YScS3 [No. 63] by HSE06 -> strong-absorption edge at α = 10 × 10⁴ cm⁻¹ 3.268 eV, reflectance (589 nm) 24.05 %, index of refraction n for 589 nm light 2.925, 589 nm extinction coefficient 0.005, index of refraction n for 193 nm light 2.427, 193 nm extinction coefficient 1.885
ordered BeCu2Sn0.5Ge0.5S4 [No. 5] by HSE06 -> strong-absorption edge at α = 10 × 10⁴ cm⁻¹ 2.624 eV, reflectance (589 nm) 25.57 %, index of refraction n for 589 nm light 3.045, 589 nm extinction coefficient 0.028, index of refraction n for 193 nm light 2.415, 193 nm extinction coefficient 1.615
Na4Li4HfSnO8 [P-1] by GGA-PBEsol (remark: doubtful: it relaxed to a cell whose proportions differ from the given one's by over 8%) -> strong-absorption edge at α = 10 × 10⁴ cm⁻¹ 3.967 eV, reflectance (589 nm) 10.07 %, index of refraction n for 589 nm light 1.930, 589 nm extinction coefficient 0.000, index of refraction n for 193 nm light 2.141, 193 nm extinction coefficient 0.797
MgZnAg4Si2S8 [Amm2] by r²SCAN -> strong-absorption edge at α = 10 × 10⁴ cm⁻¹ 3.416 eV, reflectance (589 nm) 19.75 %, index of refraction n for 589 nm light 2.596, 589 nm extinction coefficient 0.089, index of refraction n for 193 nm light 2.329, 193 nm extinction coefficient 1.397